Calculated properties

[r²SCAN] a-In–Ga–Zn–O with cation ratio In:Ga:Zn = 2:1:3, Zn atom (bonded to 3 O and 1 H; to 4 O without the defect; 1.72 Å from the defect) at an O vacancy holding one H (charge +1; as H on metal; the missing O was bonded to 1 Ga and 3 Zn; nearest metals Zn at 1.8 Å, Zn at 2.0 Å, Zn at 2.3 Å, Ga at 2.9 Å and Zn at 3.4 Å) (remark: such values missed their lab check; a learned potential made the glass): ⁶⁷Zn quadrupolar coupling constant C_Q = -9.2 MHz, electric-field-gradient (EFG) asymmetry η = 0.65